Computed values

r²SCAN+rVV10 predicts that BaGa2SnS6 (space group C2/c) has a B_0 of 53 GPa. r²SCAN gives Ta2O5 (ditantalum pentoxide) (space group Pmmn) a B_0 of 215 GPa.